DFT results

Within r2SCAN+U, a (011) slab of monoclinic Ba₂CrO₄ (P2₁/c, no. 14) (O-terminated, with O and Ba beneath) is found to have an E_surf of 0.72 J/m2.
The (001) surface of Ba4Sn3O10 (I4/mmm) (ending in O over Ba) was studied in r2SCAN meta-GGA, where its E_surf equals 0.53 J/m2.
A (100) slab of monoclinic Ta₃As (C2/c, no. 15) (Ta-terminated, with Ta and Ta beneath) was studied in r2SCAN meta-GGA, where its E_surf equals 1.92 J/m2.
Within r2SCAN meta-GGA, a (012) slab of monoclinic K₂(OH)Br (P2₁/m, no. 11) (KHBr-terminated, with O beneath) is found to have an E_surf of 0.19 J/m2.
The (100) surface of Hg2P3Cl (C2/c) (ending in Hg over P) was studied in r2SCAN meta-GGA, where its E_surf equals 0.49 J/m2.
The (100) surface of cotunnite (PbCl2) (Pnma) (ending in Cl over Cl and Pb) was studied in r2SCAN+rVV10, where its E_surf equals 0.43 J/m2.
A (001) slab of orthorhombic Ba₃BPS₇ (Pnma, no. 62) (terminated by 2 S, with P beneath) was studied in r2SCAN+rVV10, where its E_surf equals 0.50 J/m2.
Within r2SCAN meta-GGA, a (101̄) slab of M'-type LuTaO₄ (O-terminated, with LuTaO₂ beneath) is found to have an E_surf of 1.41 J/m2.
Within r2SCAN meta-GGA, a (001) slab of monoclinic Cu₂ZnSiTe₂Se₂ (C2, no. 5) (terminated by a half-occupied layer of Zn, with Te beneath) is found to have an E_surf of 0.46 J/m2.
Within r2SCAN+rVV10, the (100) surface of Mg3ZnSe4 (P-43m) (ending in half a plane of Mg over 2 Se) is found to have an E_surf of 0.96 J/m2.
Within r2SCAN meta-GGA, a (210) slab of orthorhombic TiP₂ (Pnma, no. 62) (terminated by a half-occupied layer of P, with P beneath) is found to have an E_surf of 1.12 J/m2.
Within r2SCAN meta-GGA, a (001) slab of monoclinic La₂(SO₄)₃ (C2/c, no. 15) (terminated by a half-occupied layer of O, with O beneath) is found to have an E_surf of 0.38 J/m2.
A (001) slab of triclinic RuMo₂S₄ (P1̄, no. 2) (S-terminated, with S and Ru beneath) was studied in r2SCAN meta-GGA, where its E_surf equals 0.29 J/m2.
A (001) slab of monoclinic Sm₅Ir₂ (C2/c, no. 15) (SmIr-terminated, with Sm beneath) was studied in r2SCAN meta-GGA, where its E_surf equals 1.16 J/m2.
Within r2SCAN meta-GGA, the (11-20) surface of Sr6YGa(BO3)6 (R-3) (ending in SrO over Sr) is found to have an E_surf of 1.03 J/m2.
A (111) slab of cubic Zr₂C (Fd3̄m, no. 227) (terminated by a half-occupied layer of C, with 4 Zr beneath) was studied in r2SCAN meta-GGA, where its E_surf equals 2.26 J/m2.